{"formula": "CoRh3Te4Br4", "sg": "R3m, no. 160", "xc": "r2SCAN+rVV10", "volumetric mass density [g/cc]": 6.674, "mean nearest-neighbour distance [Å]": 2.549, "unit-cell parameter a [Å]": 7.402, "lattice constant c [Å]": 18.84, "average bond length from Co to its 6 closest atoms [Å]": 2.528, "average bond length from Rh to its 6 closest atoms [Å]": 2.609}
{"formula": "TiVWFe9", "sg": "R3m", "xc": "PBEsol", "volumetric mass density [g/cc]": 9.782, "mean nearest-neighbour distance [Å]": 2.448, "unit-cell parameter a [Å]": 5.017, "lattice constant c [Å]": 18.35, "average bond length from Fe to its 12 closest atoms [Å]": 2.503}